DFT results

[HSE12s] Mn5Si3-type Zr5Si3 [P63/mcm], Cd substituting for Si, 1 in 12: density of states within about 0.4 eV of the Fermi level = 0.412 states/eV per atom
[SOGGA11] pentavanadium octasulfide [C2/m], point defect Ga_{S} (site 2 of 3), 1 out of 16: density of states within about 0.4 eV of the Fermi level = 0.903 states/eV per atom, spin polarisation near the Fermi level = 20.12 %, net spin moment of the cell = 12.03 μB, largest spin moment on one atom = 1.764 μB
[r2SCAN+D3(BJ)] Ti2AlN MAX phase, point defect Na_{Ti}, 1 out of 16: density of states within about 0.4 eV of the Fermi level = 0.408 states/eV per atom
[LDA] Pd-Ag-Sn compound PdAgSn4 [P4/mmm], point defect Pb_{Sn}, 1 out of 16 (remark: doubtful): density of states within about 0.4 eV of the Fermi level = 0.469 states/eV per atom
[PBEsol] Fe-Ir compound FeIr7 [Fm-3m]: density of states within about 0.4 eV of the Fermi level = 0.955 states/eV per atom, largest spin moment on one atom = 2.655 μB
[PBEsol] Y-Au-Zn compound Y4Au3Zn [P4/mmm]: density of states within about 0.4 eV of the Fermi level = 0.723 states/eV per atom
[N12] Bi4S3 [C2/m]: density of states within about 0.4 eV of the Fermi level = 0.219 states/eV per atom
[vdW-DF2] HfZrPd2Cu2Al2 [P-4m2], neutral point defect Al_{Cu}, supercell size: 32 atoms: density of states within about 0.4 eV of the Fermi level = 0.338 states/eV per atom